First-principles data

the reaction C2H4* → CH2CH* + H* on Mo(110) precovered with 8.0 O per nm², 1.12 nm² cell; rev-vdW-DF2 (remark: not checked against measurements; the layer rearranges into a higher form than its reference, and a lower one may exist); surface reaction energy ΔE, each adsorbate in its own cell: 0.11 eV
the reaction Ru(C2H5)Cp(CO)2* → Ru(CH3CH)Cp(CO)2* + H* on Ru(10-15); r2SCAN+rVV10//rev-vdW-DF2 (remark: this method puts whole depositions too far uphill); surface reaction energy ΔE, each adsorbate in its own cell: -0.67 eV
SiIOH* → OH* + SiI* on Si-terminated Mo3Si(110); r2SCAN+rVV10//rev-vdW-DF2 (remark: not checked against measurements); surface reaction energy ΔE, each adsorbate in its own cell: 0.28 eV
OH-terminated a-WO3 (4.1 OH/nm²) as a model for tungsten native oxide, reaction O-H* + RuCp2 → O-Ru(C5H5)* + CpH (RuCp2 = bis(cyclopentadienyl)ruthenium), 1.46 nm² periodic slab model; r2SCAN+rVV10 (remark: not checked against measurements; one patch of a glass that a learned potential made); reaction energy from the separated reactants to the adsorbed products: -0.11 eV
CHC(O)O* → CC(O)O* + H* on Ir(211); rev-vdW-DF2 (remark: not checked against measurements); surface reaction energy ΔE, each adsorbate in its own cell: -0.48 eV
AlH(CH3)Br* → AlHBr* + CH3* on Al-terminated Al3Ti(110); optB88-vdW//rev-vdW-DF2 (remark: this method puts whole depositions too far uphill); surface reaction energy ΔE, each adsorbate in its own cell: 0.44 eV
formation of PtCl* and HCl* from PtCl2* and H* on the Si-terminated (011) facet of PtSi (unit cell with b < a < c); rev-vdW-DF2 (remark: this method puts whole depositions too far uphill); surface reaction energy ΔE, each adsorbate in its own cell: 1.33 eV
the reaction Mo(NH)F6* → Mo(NH)F5* + F* on Mo/N-terminated β-Mo2N(001); RPBE//rev-vdW-DF2 (remark: this method puts whole depositions too far uphill); surface reaction energy ΔE, each adsorbate in its own cell: -1.31 eV